Crystal & Symmetry & Case & Functional & Remark & Result \\
\hline
amorphous In-Ga-Zn-O (In:Ga:Zn = 2:1:2) & - & In atom (bonded to 4 O; to 5 O without the defect; 3.64 Å from the defect) at interstitial H (charge -1; as H on metal; nearest metals In at 1.8 Å, Zn at 1.8 Å, In at 3.0 Å, Zn at 3.1 Å and Zn at 3.2 Å) & LAK on r2SCAN geometries & such values missed their lab check, which had only other elements; a learned potential made the glass; usually not the lowest form at this charge & ¹¹⁵In NMR quadrupolar coupling parameter C_Q 193 MHz \\
aqueous cleavage of the Si-Si bond of Si(BH3⁻)(SiH3)(OH)-SiH3 (a cluster model of silicon with boron) by OH⁻ & - & 3 additional explicit H₂O, etchant at 1 mol L⁻¹, associative reaction path & ωB97M-V/C-PCM//B3LYP-D4 & this method missed its lab check; the change with temperature is unreliable; continuum solvation is poor at so high a charge & log₁₀(k_TST/s⁻¹) per bond (80 °C, [etchant] = 1 M) 0.8 \\
H interstitial in amorphous In-Ga-Zn-O (In:Ga:Zn = 3:2:1) & - & realization no. 5 of the 174-atom cell & r²SCAN & a learned potential made the glass; not checked against measurements; the RPA puts such levels lower in energy & Ec − E(+1/-1) between the ground-state sites of the two charge states (q = -1: hydride only) -1.09 eV; depth of the thermodynamic transition level ε(+1/-1) below the CBM, using the most stable site for each charge -0.70 eV \\
amorphous In-Ga-Zn-O (In:Ga:Zn = 3:1:2) & - & O atom (neighbours Ga at 1.95 Å (which has 5 O), In at 2.06 Å (5 O), In at 2.10 Å (6 O)), melt-quench model no. 1, without defects, 1 eV smearing, energy calibration from the experimental ZnO peak position & r2SCAN with half a core hole & not checked against measurements; a learned potential made the glass & peak absorption cross section at the oxygen K edge (1st peak out of 3) 1.07 Mb; σ_peak (O K-edge, 2nd of 3 peaks) 0.87 Mb; O K-edge XAS peak height (absolute cross section, 3rd of 3 peaks) 0.42 Mb \\
4H-SiC & P63mc & Ge on C's site, 4H polytype, hexagonal (h) C site, charge +1, 1 unpaired electron, no free-carrier scattering, 1e20 defects/cm³, averaged over directions & r2SCAN + T-matrix and Boltzmann transport & this method missed its lab check on dopants that give free carriers; leaves out scattering by the defect's spin or reorientation; rough, as its electronic state depends on the k-points & phonon thermal conductivity at 300 K with the defect's mass mismatch but unchanged force constants 201 W/mK \\
orthorhombic intermetallic Al3Ni & Pnma, orthorhombic & 0.2 at.% Al-rich & r2SCAN + dilute-defect thermodynamics & this method missed its lab check on diffusion in compounds; a lower path may exist & Ea = E_f + Em for diffusion along [010] mediated by Al antisite-vacancy pairs at 300 °C, effective value 2.37 eV; Ea = E_f + Em for diffusion along [010] mediated by Ni antisite-vacancy pairs at 300 °C, effective value 5.43 eV \\
In(CH3)3 + Al(C2H5)3 → In(C2H5)(CH3)2 + Al(C2H5)2(CH3) (gas-phase ligand exchange) & - & - & collision-limit rate theory on PW6B95-D3(BJ)//ωB97X-D3(BJ) & not checked against measurements; no saddle was found, and the real rate may be far lower & log10 k∞ at 100 °C (upper limit, k∞ in cm³ molecule⁻¹ s⁻¹) -9.6; log10 k∞ at 200 °C (upper limit, k∞ in cm³ molecule⁻¹ s⁻¹) -9.6; log10 k∞ at 300 °C (upper limit, k∞ in cm³ molecule⁻¹ s⁻¹) -9.5; log10 k∞ at 400 °C (upper limit, k∞ in cm³ molecule⁻¹ s⁻¹) -9.5 \\
a bilayer of α-In2Se3-type In2S3 (fourfold side down) on α-In2Se3-type In2S3 (fourfold side up) in AcBbA BcCaB stacking & - & sites lettered from the bottom, anions in capitals, in an applied vertical field D/ε0, positive upward, atoms held fixed, steps are vacuum above minus below, without the applied field's own drop & rev-vdW-DF2 & not checked against measurements & electrostatic potential step at D/ε0 = 2 V/nm 3177.6 mV \\
orthorhombic Si2N2O & Cmc21, orthorhombic & B–H defect pair (B_Si–H_i), charge +1, spin 1/2, about C1 symmetry, nucleus: N with 1 B at 1.52 Å and 2 Si at 1.73 to 1.74 Å, 2.57 Å from the atom with the most spin & r2SCAN on HSE06 geometries & - & quadrupolar coupling constant CQ for nitrogen-14 -1.67 MHz; Voronoi spin population of the atom 0.110 electrons \\
S–Cr pair (neutral atoms, isolated) & - & lowest electronic state obtained, classical binary collision, repulsive part of the potential only, energy in the centre-of-mass frame & scalar-relativistic LDA & not checked against measurements & momentum-transport cross section for collisions at 100 eV 3.00 Å²; momentum-transport cross section for collisions at 300 eV 1.82 Å²; momentum-transport cross section for collisions at 1000 eV 0.889 Å²; momentum-transport cross section for collisions at 3000 eV 0.404 Å² \\
process TaO(NH2)3(g) + e⁻ → Ta(NH2)3(g) + O⁺(g) + 2e⁻ & - & - & r2SCAN-D4//ωB97X-D3(BJ) & not checked against measurements & thermodynamic threshold (T = 0 K) 22.34 eV \\
initially bare Cu(111), after adsorbing 13.7 Br per nm² & - & 0.66 nm² cell & r2SCAN+rVV10 & a rebuilt layer, which a real surface needn't reach & average Bader charge on added Br atoms coordinated to 2 Cu -0.45 e; mean Br-Cu bond distance for added Br coordinated to 2 Cu 2.346 Å \\
loss of OH from InO(OH) to give InO in the gas phase & - & - & CCSD(T)//ωB97X-D3(BJ) & not checked against measurements & bond dissociation energy D_0 3.14 eV \\
gaseous ZnEt(OiPr) & - & name: ethyl(isopropoxo)zinc & ωB97M-V//ωB97X-D3(BJ) & not checked against measurements; the ion is at best metastable & AEA -0.12 eV; first VDE of the corresponding monoanion 0.80 eV \\
YSi & Cmcm & - & PBEsol + defect scattering theory & not checked against measurements; this defect holds the excess only below a site fraction of about 2e-15 at 400 °C & residual resistivity per at.% excess Si in the dilute limit, with Y vacancies as the compensating defect 109 μΩ·cm \\
dissociative electron attachment to gas-phase Zr(O)H2 yielding Zr(O)H⁻ + H & - & - & PBE0-D3(BJ)//ωB97X-D3(BJ) & not checked against measurements & thermodynamic threshold (T = 0 K) 1.70 eV \\
Lu2Au2In & P4/mbm & r2SCAN structure & r2SCAN+SOC & - & vF (Fermi-surface average) 5.57 ×10⁵ m/s \\
Ta(N(CH3)2)4 adsorbed on Al3Ta(110) terminated by a plane of Al atoms & - & - & r2SCAN+rVV10//rev-vdW-DF2 & the same calculation in rev-vdW-DF2 missed its lab check & formation energy relative to Ta(s), CH4(g), NH3(g) and H2(g) 5.86 eV \\
amorphous In-Ga-Zn-O (In:Ga:Zn = 4:1:1) & - & O atom (bonded to 1 In, 1 Ga and 2 Zn; to 1 In, 1 Ga and 1 Zn without the defect; 3.55 Å from the defect) at an O vacancy holding one H (charge -1; as H on metal; the missing O was bonded to 2 In and 1 Ga; nearest metals In at 1.7 Å, In at 1.8 Å, In at 2.1 Å, In at 3.0 Å and In at 3.6 Å) & r²SCAN & such values missed their lab check; a learned potential made the glass; it may ionize in a larger cell; metals trap two of the electrons, and in HSE06 such forms are almost never as stable as charge +1 & ¹⁷O NMR quadrupolar coupling parameter C_Q 2.58 MHz; electric-field-gradient (EFG) asymmetry η 0.33 \\
a-SiO2 with a surface OH coverage of 4.1 per nm² & - & bis(cyclopentadienyl)cobalt adsorbed on a full inhibitor layer of (dimethylamino)trimethylsilane (bound by SiMe3(NMe2) + H* → SiC3H9* + C2H7N; 2.8 per nm²), less one molecule per cell,, surface cell area 1.45 nm² & optB88-vdW//r2SCAN+rVV10 & not checked against measurements; one patch of a glass that a learned potential made; the slab has a lower form & molecular ΔE_ads (negative for binding) -0.94 eV \\
the reaction RuH* + H* → Ru* + H2* on Ru(0001) & - & - & harmonic transition-state theory on r2SCAN+rVV10//rev-vdW-DF2 & the same calculation in rev-vdW-DF2 missed its lab check on barriers & log10 of the forward rate constant in s⁻¹ at 200 °C, per site at unit coverages 7.4; log10 of the forward rate constant in s⁻¹ at 300 °C, per site at unit coverages 8.7; log10 of the forward rate constant in s⁻¹ at 400 °C, per site at unit coverages 9.5; log10 of the reverse reaction rate per site in s⁻¹ at unit coverages and 300 °C 12.7 \\
bare TiN(100) & - & reaction Mo(NtBu)2(NMe2)2 → Mo(NtBu)2(NMe2)* + NMe2* (Mo(NtBu)2(NMe2)2 = bis(tert-butylimido)bis(dimethylamido)molybdenum) at a full inhibitor layer of butanethiol (bound by BuSH → C4H9S* + ½ H2; 5.6 per nm²), less one molecule per cell,, 1.78 nm² cell, gas at 10 Pa & transition-state theory on r2SCAN+rVV10 & not checked against measurements; a surface atom is drawn up, over an unknown barrier; from a constrained structure, not a true saddle; its electronic state is in doubt; the reference layer relaxed to a lower form; with estimated vibrations & Arrhenius activation energy Ea with the adsorbed state as initial state, T = 250 °C 5.34 eV; log10 of the pre-exponential factor for the reaction from the adsorbed state in s⁻¹ at 250 °C 8.6; log10 of the rate constant from the adsorbed state in s⁻¹ at 250 °C -42.9; log10 of the reactive uptake coefficient at 250 °C -56.7 \\
a shorted capacitor of wurtzite Al0.67Sc0.33N (0001) between Pt(111) electrodes & - & 8 cation planes thick, ordered alloy with zigzag chains of the rarer cation, fcc Pt strained to fit the film, abrupt single-domain model, with 1/3 N removed for each outermost cation at its top interface, polarized toward the top interface & LDA on r2SCAN+rVV10 geometries & not checked against measurements; includes any change in the interface's reconstruction & energy change from the stoichiometric interface (relative to N2 at 0 K, uncorrected) 2.17 eV per N removed \\
W & Im-3m & free-standing 1.83 nm thick (111) film, 20 atomic layers, 300 K, current along [1-21] & RPBE on rescaled r2SCAN geometries & not checked against measurements & ballistic conductance per unit width at E − EF = -0.2 eV 11.2 G₀/nm; ballistic conductance per unit width at E − EF = -0.1 eV 10.5 G₀/nm; ballistic conductance per unit width at E − EF = +0.1 eV 7.75 G₀/nm; ballistic conductance per unit width at E − EF = +0.2 eV 7.75 G₀/nm \\
loss of CO from AlCl3(CO) to give AlCl3 in the gas phase & - & - & ωB97M-V//ωB97X-D3(BJ) & not checked against measurements & bond dissociation energy D_0 0.46 eV \\
abstraction reaction AlH(CH3)2 + OH → Al(CH3)2 + H2O in the gas phase & - & - & CCSD(T)//ωB97X-D3(BJ) & the same calculation in ωB97M-V missed its lab check on activation energies; the saddle lies below the separated products & ΔH‡(298 K) relative to separated reactants on the doublet surface -152.3 kJ mol⁻¹ \\
Cl substituting for Al at the Σ3 (111)[1-10] symmetric tilt grain boundary in CsCl-type RhAl & - & one solute atom per 0.61 nm² & GGA-PBEsol & not checked against measurements; the fracture surfaces are metastable & Rice-Wang change in work of separation per solute atom, solute at its most stable site on either fracture surface (negative if embrittling) -3.20 eV \\
the reaction SiH3N(CH3)2* → SiH2N(CH3)2* + H* on Si-terminated Mo3Si(110) & - & - & harmonic transition-state theory on r2SCAN+rVV10//rev-vdW-DF2 & the same calculation in rev-vdW-DF2 missed its lab check on barriers & log10 kf(200 °C) in s⁻¹ 10.2; log10 kf(300 °C) in s⁻¹ 10.8; log10 kf(400 °C) in s⁻¹ 11.2; log10 of the reactive sticking coefficient at 300 °C 0.0 \\
gas-phase ion-pair formation e⁻ + Cu(NMe2) → Cu⁺ + NMe2⁻ + e⁻ & - & - & ωB97M-V//ωB97X-D3(BJ) & not checked against measurements & thermodynamic threshold (T = 0 K) 9.09 eV \\
rhombohedral zinc indium gallium oxide ZnInGaO4 & R3m, rhombohedral & B replacing Ga, ordered cell, neutral defect & GGA-PBEsol & its small supercell probably lowers the symmetry & B self-force constant along the softest principal axis 19.2 eV/Å²; intermediate principal value of the onsite force-constant tensor Φii of the boron atom 19.2 eV/Å²; on-site IFC of B (stiffest axis) 23.3 eV/Å² \\
gaseous CBr2I⁻ & - & singlet, anion of: dibromoiodomethyl radical & ωB97X-D3(BJ) & - & mode 1 harmonic frequency (6 modes sorted low to high) 123 cm^-1; mode 2 harmonic frequency (6 modes sorted low to high) 124 cm^-1; mode 3 harmonic frequency (6 modes sorted low to high) 178 cm^-1; mode 4 harmonic frequency (6 modes sorted low to high) 457 cm^-1; mode 5 harmonic frequency (6 modes sorted low to high) 517 cm^-1; mode 6 harmonic frequency (6 modes sorted low to high) 518 cm^-1 \\
splitting off of C from adsorbed CHCHCHCHC, leaving adsorbed CHCHCHCH, on Si-terminated tetragonal MoSi2(112) & - & - & rev-vdW-DF2 & not checked against measurements; the surface itself rearranges & reaction energy with each species adsorbed separately 1.33 eV \\